PBEsol+U gives a N substitutional on O (N_O) (5-fold site) in STO (SrTiO3) (space group Imma) (16.7% N doping) a total spin magnetic moment of the cell of 0.997 μ_B and a largest atomic spin magnetic moment of 0.490 μ_B. TM gives a neutral Cr-on-Sb antisite defect (Cr_Sb) in CrMnSb2O8 (space group Cmmm) (24-atom cell, chemical potentials of the pure elements) (remark: not the ground state; doubtful: it includes the strain energy of another functional's geometry) a defect formation energy of -1.09 eV. MACE-MPA-0 (machine-learned potential) gives TaNiSi (space group R-3m) a Hill-averaged shear modulus GH of 26.63 GPa, an E_VRH of 75.96 GPa, an elastic stiffness c11 of 187.4 GPa, an elastic stiffness c12 of 144.5 GPa, an elastic stiffness c13 of 168.9 GPa and an elastic stiffness c33 of 261.5 GPa. DFT (r2SCAN) gives ZnInPS (space group R3m) a calculated largest energy gap near the Fermi level of 1.244 eV and a calculated HOMO-LUMO gap of 1.244 eV. DFT (r2SCAN) gives the (10-10) surface of delafossite copper gallium oxide (4.3 Å thick) an electron work function of 5.50 eV. MACE-MPA-0 (machine-learned potential) gives a neutral Ag vacancy defect (Vac_Ag) (site 4 of 7) in Ag14SnGe (space group Amm2) (32-atom cell, chemical potentials of the pure elements) a defect formation energy of 0.71 eV. r²SCAN+rVV10 gives the (0001) surface of TaNi3 (space group R-3m) (12.8 Å thick) a mean density of states in a window of roughly ±0.2 eV centred on EF of 0.396 states/eV per atom. DFT-PBEsol predicts that Pt3NiAl4 (space group P4/mmm) has an elastic stiffness c33 of 205.6 GPa, an elastic stiffness c44 of 97.89 GPa and a Poisson's ratio from the Hill-averaged bulk and shear moduli of 0.398. HISS predicts that the (100) surface of LaBS3 (space group P21/m) (15.1 Å thick) has an ionization potential of 6.56 eV. hybrid DFT (HSE06) predicts that a Zn substitutional on Al (Zn_Al) (site 2 of 8) in Zr3NbAl12 (space group P4mm) (sublattice concentration 1/24) has a mean density of states in a window of roughly ±0.4 eV centred on EF of 0.231 states/eV per atom. MS0 predicts that a P substitutional on S (P_S) (site 1 of 2) in a sheet of Pt3TeS4Se (sublattice concentration 1/16) (remark: doubtful: it includes the strain energy of another functional's geometry) has a substitutional energy of 1.06 eV. DFT (r2SCAN) predicts that a Ga substitutional on Be (Ga_Be) in K2SrBe2F8 (space group R-3m) (sublattice concentration 1/8) (remark: doubtful: two programs disagree under PBEsol) has a largest atomic spin magnetic moment of 0.168 μ_B. DFT (r2SCAN) predicts that the (110) surface of ZrFeRhGa (space group F-43m) (6.5 Å thick) has an average distance from each atom to its closest neighbor of 2.600 Å, a distance between the top and bottom atomic planes of the slab of 4.520 Å and a smallest interatomic separation of 2.575 Å. DFT (r2SCAN) gives Hg2Zn2S3Te (space group P3m1) a volume of 24.7 Å³ per atom. DFT (LDA) gives the (10-10) surface of Nb2Co3Sn (space group P63/mmc) (4.3 Å thick) (remark: doubtful: it includes the strain energy of another functional's geometry) a surface formation energy of 3.27 J/m². DFT-PBEsol gives RbAu2PSe4 (space group I222) a volume of 27.9 Å³ per atom. r²SCAN+rVV10 predicts that an In substitutional on Al (In_Al) in Ga3AlNP3 (space group Pmm2) (sublattice concentration 1/4) has a substitutional energy of 1.12 eV. DFT-PBEsol gives the (110) surface of Cd2ZnSe3 (space group Cmc21) (4.1 Å thick) a CBM depth below vacuum of 3.64 eV. DFT (LDA) predicts that a Hf substitutional on Sc (Hf_Sc) (next to 1 Ga, 3 Ni, 4 Rh and 6 Sc) in Sc4Rh2NiGa (space group R-3m) (sublattice concentration 1/16) has a mean density of states in a window of roughly ±0.4 eV centred on EF of 0.628 states/eV per atom. MACE-MPA-0 (machine-learned potential) predicts that Rb8Na4Bi3As (space group Imm2) has a shear sound speed (polycrystalline) of 1.347 km s⁻¹ and a Debye characteristic temperature from elastic data of 126.0 K. DFT-PBEsol gives the (001) surface of MnSbSe2Br (space group Pnma) (12.7 Å thick) (remark: not the ground state) a largest atomic spin magnetic moment of 4.316 μ_B. r²SCAN+SOC gives Ga substituting for Si in CaAlSi (space group I41md) (1 in 10) (remark: doubtful: it includes the strain energy of another functional's geometry) a substitutional energy of 0.02 eV. optB88-vdW predicts that P substituting for S (next to 5 Cd and 1 Sn) in Cd3SnS4 (space group P4/mmm) (1 in 16) (remark: doubtful) has a mean density of states in a window of roughly ±0.4 eV centred on EF of 0.160 states/eV per atom. DFT (r2SCAN) predicts that In substituting for Pd in BaPdRhGe2 (space group I-4m2) (1 in 5) has a cell parameter a of 4.297 Å, a lattice parameter c of 12.05 Å, an average distance from the impurity site to the 4 nearest atoms of 2.630 Å and a relative change in volume per atom of 0.977 %. PBEsol+DMFT gives Nb5MoSn2 (space group P-4m2) a largest persistent d-electron local moment in the paramagnet of 0.116 μ_B, a maximum equal-time d-shell moment of 1.783 μ_B and an effective mass enhancement of 1.114. PET-OMAD-S (machine-learned potential) gives a neutral Al vacancy defect (Vac_Al) in SrAlSi2 (space group P-3m1) (32-atom cell, chemical potentials of the pure elements) a defect formation energy of 2.48 eV. hybrid DFT (HSE06) gives a neutral Cu vacancy in KH3Cu2Se2O10 (space group C2/m) (36-atom cell, from the pure elements) (remark: doubtful: it includes the strain energy of another functional's geometry) a defect formation energy of 5.16 eV. DFT (LDA) gives Si substituting for B in SrB2F8 (space group C2/m) (1 in 8) (remark: doubtful: it includes the strain energy of another functional's geometry) a substitutional energy of 2.53 eV. hybrid DFT (HSE06) predicts that BiSbSeTe2 (space group Cm) has a calculated largest energy gap near the Fermi level of 0.826 eV and a calculated HOMO-LUMO gap of 0.826 eV. DFT (r2SCAN) predicts that a neutral Pt vacancy defect (Vac_Pt) (site 4 of 5) in MnPt14Pd (space group P4/mmm) (32-atom host supercell) has a mean density of states in a window of roughly ±0.4 eV centred on EF of 1.229 states/eV per atom, a spin polarization around the Fermi energy of 6.28 % and a largest atomic spin magnetic moment of 4.171 μ_B. DFT (LDA) predicts that Ta substituting for Ni in NiAl2O4 (space group I41/amd) (1 in 4) has a mean density of states in a window of roughly ±0.4 eV centred on EF of 0.374 states/eV per atom, a spin polarization around the Fermi energy of -82.22 %, a total spin magnetic moment of the cell of 3 μ_B and a largest atomic spin magnetic moment of 1.243 μ_B. HISS gives the (10-10) surface of Na2ThF6 (space group P321) (5.2 Å film) (remark: doubtful: it includes the strain energy of another functional's geometry) a surface formation energy of 0.31 J/m².